{"formula": "tetragonal SrC2", "sg": "I4/mmm", "case": "-1.5% uniaxial strain along [110]", "xc": "PBE", "⟨ε⊥⟩ [%]": 0.213}
{"formula": "ZrPtSe4", "sg": "P-3m1", "case": "-2% uniaxial strain along [11-20]", "xc": "PBE+D3(BJ)", "⟨ε⊥⟩ [%]": 0.531}
{"formula": "GaAl2Sb3", "sg": "I-4m2", "case": "-1% uniaxial strain along [001]", "xc": "PBEsol", "⟨ε⊥⟩ [%]": 0.335}
{"formula": "Li2TaNbO6", "sg": "R3", "case": "+2% uniaxial strain along [0001]", "xc": "PBEsol", "⟨ε⊥⟩ [%]": -0.549}